First-principles data

| compound | symmetry | case | functional | remark | isotropic ¹⁷⁷Hf hyperfine coupling a [MHz] | axial ¹⁷⁷Hf hyperfine coupling b (A∥ = a + 2b) [MHz] |
|---|---|---|---|---|---|---|
| monoclinic HfO2 | P21/c | In on Hf's site next to S on O's site, charge 0, spin 1/2, on the O site with 3 Hf at a mean 2.08 Å, about C1 symmetry, nucleus: Hf with 6 O at 2.07 to 2.19 Å and 1 S at 2.46 Å, 2.46 Å from the atom with the most spin | r2SCAN on HSE06 geometries | this charge is never the stable one; the isotropic part lacks core polarization | -15.3 | -0.74 |